Simulation summary

- Ni3Cu (I4/mmm), (112) surface: DFT-r2SCAN work function 4.9 eV
- Fe<sub>6</sub>Ga<sub>2</sub>B (P-62m): DFT-r2SCAN formation energy -0.1 eV/atom
- GeAs (R3m): DFT-r2SCAN shear modulus 20 GPa, Young's modulus 47 GPa
- Hf<sub>2</sub>ZrO (Cc): the RPA on formation and cohesion (on r²SCAN's orbitals) cohesive energy by the RPA 6.71 eV per atom
- CaCo<sub>2</sub>Ga<sub>3</sub>(310) surface (Cmcm): DFT-r2SCAN surface energy 1.2 J/m2
- chalcopyrite LiInTe<sub>2</sub>: r²SCAN+rVV10 bulk modulus 28 GPa
- Sc6TeO12 (R-3): DFT-HSE06 calculated band gap 5.4 eV
- Ca<sub>2</sub>MnO<sub>4</sub>(100) surface (I4/mmm): DFT-r2SCAN surface energy 1.2 J/m2